Mg3Cu6Al2Ga (C2/m) was studied in PET-OMAD-S (machine-learned potential), where its polycrystalline transverse sound velocity equals 2.433 km/s and its Debye temperature from elastic constants equals 338.8 K. AgK$_3$Rb$_2$O$_2$Te (Pmm2) was studied in MACE-MPA-0 (machine-learned potential), where its polycrystalline transverse sound velocity equals 1.841 km/s and its Debye temperature from elastic constants equals 191.7 K. Within PBEsol, CdSrBaAs$_2$ (Cmc2$_1$) is found to have a polycrystalline transverse sound velocity of 2.147 km/s and a Debye temperature from elastic constants of 229.8 K. Within PBEsol, ordered Ba$_{0.5}$Sr$_{0.5}$SnN$_2$ (I$\bar{4}$) is found to have a polycrystalline transverse sound velocity of 2.217 km/s and a Debye temperature from elastic constants of 285.8 K. Within PET-MAD-S 1.6 (machine-learned potential), Cs$_3$FrBr$_4$Cl$_4$ (Amm2) is found to have a polycrystalline transverse sound velocity of 1.488 km/s and a Debye temperature from elastic constants of 141.7 K. LaAl2GaN4 (Pmm2) was studied in PBEsol, where its polycrystalline transverse sound velocity equals 3.257 km/s and its Debye temperature from elastic constants equals 465.5 K. Within PBEsol, VZnAgS$_3$O (P1) is found to have a polycrystalline transverse sound velocity of 1.728 km/s and a Debye temperature from elastic constants of 208.0 K. Within PET-OMat-S (machine-learned potential), Ti$_4$Nb$_3$ZrGe$_4$ (Amm2) is found to have a polycrystalline transverse sound velocity of 3.218 km/s and a Debye temperature from elastic constants of 415.5 K.